Simulation summary

With HSE06 at r²SCAN's lattice, we obtain for the C-Si pair (CAl–SiAl) in α-alumina (charge -1, C1 symmetry, local vibrational mode: the highest of 5) (remark: its lab check passed, but had no case like this) a harmonic vibrational frequency of 1207 cm^-1.
Calculations on the band of the symmetric C-H stretch of CH2 bonded to two C (mixed with the C-H stretch of CH2 bonded to two C; the lower in wavenumber of 2 such; one mode per cell) at the reacting site after the step O-H* + Ir(EtCp)(cod) → O-Ir(cod)* + EtCpH (cod = 1,5-cyclooctadiene) on α-cristobalite SiO2(101) with 4.9 single silanols per nm² (1.6 nm² cell) with DFT-PBEsol (remark: such values missed their lab check in r2SCAN+rVV10; another conformer than in r2SCAN+rVV10; the product may have lower forms) yield a harmonic frequency of 2927 cm^-1.
Calculations on a gain peak (mostly the Mo-N stretch of N bonded to Mo and Si) in the infrared difference spectrum (after less before, reacting groups only, field normal to the surface, 20 cm-1 line width) of the step N-H* + MoF6 → N-MoF5* + HF on β-Si3N4(0001) covered with NH2 (6.0 nm⁻²) and NH (6.0 nm⁻²) (1.5 nm² cell) with r²SCAN+rVV10 (remark: such values missed their lab check in r2SCAN+rVV10; other bonds also changed, which the equation doesn't show; the product may have lower forms) yield a harmonic frequency of 1107 cm^-1.
With rev-vdW-DF2, we obtain for the band of the rock of CH3 bonded to C (mixed with the C-C stretch of CH3 bonded to C; the 3rd highest in wavenumber of 3 such; 2 modes per cell) at the reacting site before the step O-SiH2(NHtBu)* + H2O → O-SiH2(OH)* + tBuNH2 (earlier: SiH2(NHtBu)2 binds at O-H and loses NHtBu as tBuNH2) on amorphous InGaZnO4 with 6.9 OH/nm² (1.2 nm² cell) (remark: such values missed their lab check in r2SCAN+rVV10; one small patch, and a learned potential made the glass) an intensity-weighted harmonic frequency ΣI_iω_i/ΣI_i of 913 cm^-1.
With DFT-PBEsol, we obtain for the band of the bend of OH bonded to three Ti (mixed with the symmetric Ti-O stretch of O bonded to three Ti; the higher in wavenumber of 2 such; 3 modes per cell) on O-terminated TiN(111) (a full O layer at the next N sites) with H on 1/3 of the O atoms (0.9 nm² cell) (remark: such values missed their lab check in r2SCAN+rVV10; an idealized termination) an intensity-weighted harmonic frequency ΣI_iω_i/ΣI_i of 651 cm^-1.
Calculations on the band of the skeletal bend at Ru bonded to C and 9 Ru (mixed with the skeletal bend at CH2 bonded to C and three Ru; antisymmetric Ru-C stretch of CH2 bonded to C and three Ru; 2 modes per cell) at the reacting site after the step ZnEt* → Zn* + Et* (earlier: ZnEt2 dissociates at its bond to Et) on bare Ru(0001) (1.0 nm² cell) with r²SCAN+rVV10 (remark: such values missed their lab check in r2SCAN+rVV10; the product may have lower forms) yield an intensity-weighted harmonic frequency ΣI_iω_i/ΣI_i of 322 cm^-1 and a harmonic wavenumber ν̃ of the deuterated analogue (D instead of H) of 275 cm^-1.
With rev-vdW-DF2, we obtain for the band of the rock of CH3 bonded to N (mixed with the antisymmetric deformation of CH3 bonded to N; the highest in wavenumber of 3 such; 3 modes per cell) at the reacting site after the step O-H* + Hf(NMe2)4 → O-Hf(NMe2)3* + HNMe2 on Si0.5Ge0.5(100) in which the dimer Si carries OH and the dimer Ge carries H, alternating sides along the row (1.2 nm² cell) (remark: one random arrangement of the alloy; the product may have lower forms) an intensity-weighted harmonic frequency ΣI_iω_i/ΣI_i of 1241 cm^-1.
Calculations on a gain peak (mostly the symmetric N-H stretch of weakly hydrogen-bonded NH2 bonded to two Mo) in the infrared difference spectrum (after less before, reacting groups only, field normal to the surface, 20 cm-1 line width) of the step NH3 → NH2* + H* (NH3 dissociates at a bond to H) on O-covered Mo(110) (2×1, 0.5 ML, threefold hollows) (1.1 nm² cell) with r²SCAN+rVV10 (remark: such values missed their lab check in r2SCAN+rVV10; the product may have lower forms) yield a harmonic frequency of 3379 cm^-1.
Calculations on the band of the antisymmetric Hf-O stretch of O bonded to two Hf and Mo (one mode per cell) at the reacting site before the step O-MoF5* + H2O → O-MoF4(OH)* + HF (earlier: MoF6 binds at O-H and loses F as HF) on hydroxylated monoclinic HfO2(-111), with 2.3 terminal OH and 2.3 bridging OH per nm² (1.3 nm² cell) with DFT-PBEsol (remark: such values missed their lab check in r2SCAN+rVV10; other bonds also changed, which the equation doesn't show) yield a harmonic frequency of 602 cm^-1.
With RPBE at r²SCAN's lattice, we obtain for B on Ga's site next to interstitial Be in wurtzite GaN (P63mc) (charge +2, Cs symmetry, local vibrational mode: the highest of 13, mainly a stretch of N-B) a harmonic vibrational frequency of 1131 cm^-1.
With PBEsol at r²SCAN's lattice, we obtain for the F-Si pair (FO–SiLa) in hexagonal lanthanum oxide (P-3m1) (charge 0, at a 4-fold site of O, C1 but nearly Cs symmetry, local vibrational mode: the 2nd highest of 2) (remark: its lab check passed, but had no case like this) a harmonic vibrational frequency of 622 cm^-1.
With DFT-PBEsol, we obtain for the band of the bend of CH bonded to two C (the 5th highest in wavenumber of 7 such; 2 modes per cell) at the reacting site after the step Si-H* + CoCp2 → Si-C5H5* + CoH(C5H5) on Si(100)-(2×1), with one H on each dimer atom (1.2 nm² cell) (remark: the product may have lower forms) an intensity-weighted harmonic frequency ΣI_iω_i/ΣI_i of 894 cm^-1.
With rev-vdW-DF2, we obtain for the band of the antisymmetric Ir-O stretch of O bonded to three Ir (2 modes per cell) at the reacting site after the step MoO2Cl2 → MoOCl2* + O* on pristine Ir(111) slab (1.0 nm² cell) (remark: such values missed their lab check in r2SCAN+rVV10; the product may have lower forms) an intensity-weighted harmonic frequency ΣI_iω_i/ΣI_i of 350 cm^-1.
Calculations on the Mg-Si pair (MgSi–SiC) in 4H-silicon carbide (4H polytype, charge -1, C3v symmetry, local vibrational mode: the 2nd highest of 4, mostly of atoms other than the defect's Mg, 2-fold degenerate, in a phonon gap) with DFT (r2SCAN) (remark: its lab check passed, but had no case like this) yield a harmonic vibrational frequency of 701 cm^-1, a harmonic mode frequency computed with fewer finite displacements for comparison across exchange-correlation functionals of 704 cm^-1 and a harmonic wavenumber ν̃ of the ²⁶Mg-labelled defect (²⁶Mg replacing ²⁴Mg) of 700 cm^-1.
Calculations on the band of the wag of NH2 bonded to Al (the lower in wavenumber of 2 such; one mode per cell) at the reacting site after the step N-H* + HfCl4 → N-HfCl3* + HCl on AlN(10-10) with 1 ML NH2 atop surface Al and 1 ML H atop surface N (one per site) (0.9 nm² cell) with DFT-PBEsol (remark: the product may have lower forms; less sure, as it couples to atoms that were held) yield a harmonic frequency of 615 cm^-1.
With RPBE, we obtain for the N-Re pair (NSe–ReW) in 2H-tungsten diselenide (P63/mmc) (2H polytype, at the measured lattice, charge 0, Cs symmetry, local vibrational mode: the 2nd highest of 4) a harmonic vibrational frequency of 553 cm^-1.
With r²SCAN+rVV10, we obtain for the band of the C-C stretch of CH3 bonded to C (mixed with the C-C stretch of C bonded to three C and Ru; the lower in wavenumber of 2 such; one mode per cell) at the reacting site after the step Ru(dmbd)(CO)3 → Ru(dmbd)(CO)2* + CO* (dmbd = 2,3-dimethylbutadiene) on pristine Al(111) slab (1.1 nm² cell) (remark: such values missed their lab check in r2SCAN+rVV10; the product may have lower forms) a harmonic frequency of 738 cm^-1 and a harmonic wavenumber ν̃ of the deuterated analogue (D instead of H) of 652 cm^-1.
With rev-vdW-DF2, we obtain for the band of the Mo-O stretch of O bonded to Mo (one mode per cell) at the reacting site after the step MoO2Cl2 → MoO2Cl* + Cl* on clean (100) face of germanium with p(2×2)-ordered buckled dimers (1.3 nm² cell) (remark: the product may have lower forms) a harmonic frequency of 938 cm^-1.
Calculations on the band of the bend of CH bonded to two C and Ru (mixed with the C-C stretch of CH bonded to two C and Ru; the 3rd highest in wavenumber of 6 such; 2 modes per cell) at the reacting site after the step RuCp2 → Ru(C5H5)* + C5H5* on pristine Cu(111) slab (0.9 nm² cell) with rev-vdW-DF2 (remark: such values missed their lab check in r2SCAN+rVV10; the product may have lower forms) yield an intensity-weighted harmonic frequency ΣI_iω_i/ΣI_i of 1034 cm^-1.
Calculations on the Be-vacancy pair (BeIn–VP) in indium phosphide (InP) (charge 0, Cs symmetry, local vibrational mode: the 2nd highest of 9) with HSE06 at r²SCAN's lattice yield a vibrational wavenumber in the harmonic approximation using a cell with 64 sites and a single k point of 559 cm^-1.
Calculations on C on O's site next to C on O's site in monoclinic ZrO2 (P21/c) (charge +1, at a 3-fold site of O, C1 symmetry, local vibrational mode: the only one, mainly a stretch of C-C) with HSE06 at r²SCAN's lattice (remark: its lab check passed, but had no case like this) yield a harmonic vibrational frequency of 1689 cm^-1.
With PBEsol at r²SCAN's lattice, we obtain for Si on Hf's site next to a vacancy of Hf in HfSiO4 (I41/amd) (charge -4, C2 symmetry, local vibrational mode: the 3rd highest of 3 found about its light atoms, in a phonon gap) (remark: its lab check passed, but had no case like this) a harmonic vibrational frequency of 723 cm^-1.
With RPBE at r²SCAN's lattice, we obtain for interstitial C (C_{i}) in carbon (C) (Fd-3m) (charge +1, D2 but nearly D2d symmetry, local vibrational mode: the highest of 2, mainly a stretch of C-C) a harmonic vibrational frequency of 1869 cm^-1.
With DFT (r2SCAN), we obtain for Na on Zn's site next to S on O's site in wurtzite ZnO (P63mc) (charge +3, C1 but nearly Cs symmetry, local vibrational mode: the 2nd highest of 6 found about its light atoms, an asymmetric O-S-O stretch) (remark: its lab check passed, but had no case like this; further local modes may be missing) a harmonic vibrational frequency of 740 cm^-1 and a harmonic wavenumber ω for the ³⁴S-labeled defect (³⁴S replacing its own ³²S) of 732 cm^-1.
With rev-vdW-DF2, we obtain for the band of the antisymmetric deformation of CH3 bonded to Al and Rh (one mode per cell) at the reacting site after the step AlMe3 → AlMe2* + Me* on pristine Rh(111) slab (1.0 nm² cell) (remark: such values missed their lab check in r2SCAN+rVV10; the product may have lower forms) a harmonic frequency of 1357 cm^-1.
With rev-vdW-DF2, we obtain for the band of the S-H stretch of weakly hydrogen-bonded SH2 bonded to Zn (the lower in wavenumber of 2 such; one mode per cell) at the reacting site before the step S-H* + MoO2Cl2 → S-MoO2Cl* + HCl on one-third dissociated H2S monolayer on zinc-blende ZnS(110) (one molecule per surface Zn, fragments SH and H) (1.2 nm² cell) a harmonic frequency of 2240 cm^-1.